{"compound": "KBr2", "space_group": "R-3m, #166", "method": "MACE-MPA-0+D3(BJ) (machine-learned potential)", "volume [Å³ per atom]": 43.4}